First-principles data

[optB88-vdW//rev-vdW-DF2] the reaction HCl* → Cl* + H* on Ir(111) precovered with 7.8 Cl per nm², 1.03 nm² cell (remark: the same calculation in rev-vdW-DF2 missed its lab check on clean surfaces' barriers; the search may have missed a lower arrangement of the layer): transition-state energy relative to the adsorbed reactant = 0.68 eV, E_TS − E(separately adsorbed products) = 0.70 eV, apparent activation barrier, referenced to the gas-phase reactant = 0.42 eV
[r2SCAN+rVV10//rev-vdW-DF2] adsorbed CH3Br on the silicon-terminated (210) surface of HfSi (indexed with b < c < a) (remark: the same calculation in rev-vdW-DF2 missed its lab check on binding energies): free energy of adsorption with harmonic vibrational contributions at 200 °C and 10 Pa = 0.19 eV, free energy of adsorption with harmonic vibrational contributions at 300 °C and 10 Pa = 0.41 eV, free energy of adsorption with harmonic vibrational contributions at 400 °C and 10 Pa = 0.63 eV
[harmonic transition-state theory on optB88-vdW//rev-vdW-DF2] surface reaction Mo((CH3)3CN)2(N(CH3)2)2* -> Mo((CH3)3CN)2(N(CH3)2)* + N(CH3)2* on CO/Mo(110) at 4.6 CO per nm², 1.75 nm² surface supercell (remark: the same calculation in rev-vdW-DF2 missed its lab check on clean surfaces' barriers; may be too fast, as any rise to the separated fragments isn't counted): base-10 logarithm of the forward reaction rate constant in s⁻¹ at 200 °C = 6.1, base-10 logarithm of the forward reaction rate constant in s⁻¹ at 300 °C = 7.3, base-10 logarithm of the forward reaction rate constant in s⁻¹ at 400 °C = 8.2
[DFT-HSE06] θ-Al2O3 (space group C2/m, #12), Hf-Ga pair (Hf_Al–Ga_Al), charge 0, spin 1/2, on the Al site with 4 O at a mean 1.77 Å and the Al site with 6 O at a mean 1.93 Å, about C1 symmetry, nucleus: O with 1 Al at 1.79 Å, 1 Ga at 1.87 Å and 1 Hf at 2.02 Å, 2.02 Å from the atom with the most spin (remark: this charge is never the stable one): isotropic hyperfine parameter a for ¹⁷O = -71.8 MHz, anisotropic part b of the ¹⁷O hyperfine interaction (A∥ = a_iso + 2b) = -14.6 MHz, nuclear quadrupole coupling constant of ¹⁷O = -2.39 MHz, EFG asymmetry parameter η = 0.17, spin density integrated over the atom's Voronoi cell = 0.104 electrons, s-projected spin magnetization within the atom's PAW sphere = 0.008 electrons
[DLPNO-CCSD(T)/CBS//B3LYP-D4 plus ωB97M-V/SMD solvation] silicon cluster Si(SiH3)(OH)2-H: Si-H cleavage by acid hydrolysis with aqueous H3O⁺, 3 extra explicit H2O, [etchant] = 1 M, direct route, no adduct (remark: this method missed its lab check; probably too high, as the hydronium must stay beside the bond): overall free-energy barrier ΔG‡ (25 °C, largest climb from the reactants or any earlier minimum) = 122.0 kJ/mol, lg(k/s⁻¹) per bond from Eyring theory at 25 °C and c(etchant) = 1 mol/L = -8.6
[LAK on r2SCAN geometries] amorphous indium gallium zinc oxide with an atomic ratio of In:Ga:Zn = 2:1:1, Zn atom (with a share of the trapped electrons; neighbours O at 1.94, 1.95 and 2.20 Å; nearest metal In at 2.61 Å; 4.12 Å from the defect) at interstitial H (charge -1; as a hydroxyl; nearest metals Ga at 2.4 Å, In at 2.5 Å, Ga at 2.7 Å, Zn at 2.7 Å and In at 2.7 Å) (remark: such values missed their lab check; a learned potential made the glass; metals trap two of the electrons, and in HSE06 such forms are almost never as stable as charge +1; includes a lasting rearrangement of the glass; the sign means little, as η is near 1): ⁶⁷Zn quadrupolar coupling constant C_Q = 24.2 MHz, EFG asymmetry parameter η = 0.89
[DFT-r2SCAN] W substituted on the Cu sublattice at the Al-terminated θ-CuAl2(001) ‖ O-terminated α-quartz SiO2(0001) coincidence interface, on the highest-compression Cu site, 1 solute per 1.08 nm², 3:5 surface-cell ratio, 15° in-plane rotation, SiO2 under 3.5% and -0.4% strain (remark: not checked against measurements; an idealized interface, with no sites tried inside the SiO2; the partner has distorted; the solute relaxes over 1 Å off that site): E_seg relative to a substitutional site in bulk CuAl2 (negative if bound) = 0.16 eV
[DFT-r2SCAN] Ge (Fd-3m) with Ti on 3.12% of the Ge sites (1.4×10²¹ cm⁻³), periodic array of neutral dopants, at the undoped r2SCAN lattice, site symmetry -43m (remark: not checked against measurements): average bond length around Ti = 2.517 Å, Ti off-centering distance = 0.00 Å, average distance from the original host atom to its nearest neighbors before substitution = 2.458 Å
[HSE06-D3(BJ) on r2SCAN+rVV10 geometries] bilayer of HfSSe (Se-Hf-S from the bottom) on GaSe in AbbA AbC stacking, atomic planes listed from the bottom, A/B/C for anions, layers strained to share one in-plane unit cell (remark: not checked against measurements): potential step ΔV (upper minus lower vacuum) = -7.5 mV
[r2SCAN on HSE06 geometries] ZB GaAs, Au substitutional on Ga (Au_Ga), charge +1, spin 3/2, about C3v symmetry, nucleus: As with 4 Ga at 2.45 to 2.46 Å, 6.21 Å from the atom with the most spin, mean of 3 alike (remark: the ground state is unsure): spin density integrated over the atom's Voronoi cell = 0.036 electrons
[rev-vdW-DF2//r2SCAN+rVV10] bare bixbyite Y2O3(111) surface, reaction YCl3(CO)* + 3 H* (on O) → Y vacancy holding 3 H + YCl3(CO)(g) at a top Y atom (originally bonded to 5 O), surface unit cell of 1.94 nm² (remark: not checked against measurements; a state may be metastable): etch product desorption energy = 6.24 eV
[r2SCAN ΔSCF on HSE06 geometries] amorphous HfO2 on amorphous Al2O3, Al atom (bonded to 3 O at 1.84 to 1.85 Å; 1.8 Å from the defect's centre; at the interface) at an O vacancy (charge 0; 0.5 Å into the amorphous HfO2 from the interface) in a stack (remark: atoms' shifts narrowly missed their lab check; one small model of the interface; the frozen core made Al's shifts 12% off in test molecules): ΔE_B(Al 2p) referenced to the average line position inside the a-Al2O3 layer without the defect = -0.80 eV